First-principles data

With r2SCAN+D4, we obtain for K3ClBr2 [P-3m1, No. 164] (2 GPa) (remark: without LO-TO splitting) a highest optical phonon frequency at Γ of 192 cm^-1.